When the Zr_Al–V_N pair in 2H-AlN (charge -1, spin 1/2, about Cs symmetry, nucleus: Al with 4 N at 1.87 to 1.90 Å, 3.32 Å from the atom with the most spin, mean of 2 alike) is calculated with DD-PBE0 on HSE06 geometries, the quadrupole coupling eQVzz/h of ²⁷Al is 1.96 MHz and the net spin on the atom (in its Voronoi cell) is 0.002 electrons.